First-principles data

| formula | space group | functional | result |
|---|---|---|---|
| Sr3Th2ZrAs6 | C2/m | r²SCAN+rVV10 | theoretical smallest direct gap 0.74 eV; theoretical electronic band gap Eg with SOC included 0.14 eV |
| trigonal K3As2Br9 | P-3m1 | r²SCAN+rVV10 shifted to the HSE06 gap | long-wavelength refractive index 2.26; ε∞ 5.11; optical constant n at 589 nm 2.53; long-wavelength birefringence 0.016; birefringence at 589 nm 0.047; absorption threshold for vertical transitions at α = 1 μm⁻¹ 2.47 eV |
| orthorhombic La2AgGa3 | Fmmm | r2SCAN meta-GGA | shear elastic modulus 34.2 GPa; Young's modulus (Y) 88.0 GPa; lateral contraction ratio ν 0.29; calculated density 6.80 g/cc; B 65.4 GPa; universal anisotropic index 0.89 |
| monoclinic BaYAgS3 | P21/m | r²SCAN+rVV10 | dNN(Ag–S) 2.52 angstrom; dNN(Y–S) 2.74 angstrom; dNN(Ba–S) 3.16 angstrom |